We ran r2SCAN+rVV10 on the (110) face of thallium gallium diselenide (TlGaSe2) in C2/c and found that its surface energy is 0.21 J/m2.
We ran r²SCAN on Mn4Fe5 in P-3m1 and found that its net moment is 0.86 μB/atom.
When AsGe2MnO8 in P1 is calculated with HSE (remark: the magnetic order is undecided), the largest atomic moment is 3.14 μB, the magnetisation is 0.00 T and the lead of parallel spins over the best other order is -1 meV per magnetic atom.
We ran r²SCAN on O2Sc2Sr in I4/mmm and found that its energy of formation is -2.47 eV/atom.
We ran r2SCAN+rVV10 on CuO2V in R-3m and found that its bulk modulus is 171 GPa.
We ran r2SCAN+rVV10 on the (102) face of Br4CoCs2 in Pnma and found that its surface energy is 0.22 J/m2.
We ran r²SCAN on zinc tin phosphide (ZnSnP2) in P-4m2 and found that its volume is 22.6 Å³/atom.
We ran r2SCAN+U on Co2GeO5 in P-1 and found that its net moment is 0.00 μB/atom.
When copper germanate (CuGeO3) in P21/c is calculated with r2SCAN+U, the energy of formation is -1.41 eV/atom.
We ran r²SCAN on N6ScTa3 in F-43m and found that its energy of formation is -1.17 eV/atom.
We ran r²SCAN on Ca3O5Ti in R-3m and found that its volume is 14.5 Å³/atom.
When CrNbO5 in P21 is calculated with r2SCAN+U+rVV10 (remark: the magnetic order is undecided), the largest atomic moment is 0.86 μB, the magnetisation is 0.14 T and the lead of parallel spins over the best other order is 0.0 meV per magnetic atom.
We ran r²SCAN on the (100) surface of KNa2Sb in Pmmn and found that its surface energy is 0.31 J/m2.
When BeAl2Sn2N4 in Pmn21 is calculated with r2SCAN+rVV10, the energy of formation is -0.93 eV/atom.
When NaMnGe in P4/nmm is calculated with r²SCAN, the volume is 21.8 Å³/atom.
We ran r2SCAN+rVV10 on BiLaO4Zn in P21/c (no spin) and found that its energy of formation is -2.25 eV/atom.
When tetragonal lead titanate in P4mm is calculated with r2SCANh, the energy of formation is -2.55 eV/atom. When it is measured, the formation enthalpy is -286.5 kcal/mol, or -2.485 eV/atom (distorted CaTiO3 type, 298 K).
We ran r2SCAN+rVV10 on CuO6SbTi2 in Amm2 and found that its volume is 11.5 Å³/atom.
We ran diffusion Monte Carlo on cohesion (with LDA's fixed nodes, against r2SCAN+rVV10) on KScTe2 in R-3m and found that its correction by diffusion Monte Carlo to the cohesive energy is -0.01 eV per atom.
When the (111) face of Mn12N5Ti12 in F-43m is calculated with GGA-PBEsol, the surface energy is 2.52 J/m2.
When CrN15Nb14 in P-62m is calculated with r²SCAN, the volume is 11.3 Å³/atom.
We ran r²SCAN on the (110) face of CuLiN4P2 in I-4 and found that its surface energy is 2.26 J/m2.
When CsFeO4Si in P63 is calculated with r²SCAN, the largest atomic moment is 3.73 μB, the magnetisation is 0.00 T and the lead of parallel spins over the best other order is -17 meV per magnetic atom.
When γ′-vanadium pentoxide in Pnma is calculated with r²SCAN, the net moment is 0.00 μB/atom.